{"formula": "La2MoO6", "sg": "I4_1/acd, No. 142", "case": "Pt substituting for Mo, substituted fraction x = 1/4", "xc": "DFT (PBEsol)", "net spin magnetisation per cell [μB]": 2, "max. atomic spin moment m_s [μB]": 0.552}
{"formula": "BaPd2Ga", "sg": "Pmmn, No. 59", "case": "neutral Pd vacancy defect, 32-atom simulation cell", "xc": "DFT (PBEsol)", "near-Fermi-level density of states (DOS, window half-width ≈ 0.4 eV) [states/eV per atom]": 0.403}
{"formula": "MgTiPtPd", "sg": "F-43m, No. 216", "xc": "hybrid DFT (HSE06)", "near-Fermi-level density of states (DOS, window half-width ≈ 0.4 eV) [states/eV per atom]": 0.562}
{"formula": "Zn2SiF8", "sg": "C2/m", "case": "(001) surface, 8.5 Å film", "xc": "mBEEF", "remark": "doubtful: it includes the strain energy of another functional's geometry", "surface formation energy [J m⁻²]": 0.21}